## hexagonal PrNiGe (praseodymium nickel germanide) in P6_3/mmc
PET-OMat-S (machine-learned potential) results
remark: doubtful: it relaxed to a cell whose proportions differ from the given one's by over 8%
C44: 33.20 GPa
isotropic Poisson ratio (VRH): 0.356
longitudinal acoustic velocity (polycrystalline average): 4.105 km s⁻¹
speed of sound (shear waves, polycrystal): 1.938 km s⁻¹
elastic Debye temperature θ_D: 236.4 K